DFT results

Compound & System & Functional & Remark & Ionization potential [eV] \\
\hline
Bi1 Sb1 Se1 Te2 & sheet, +1% biaxial strain in its plane & HSE06@PBE & doubtful & 5.3 \\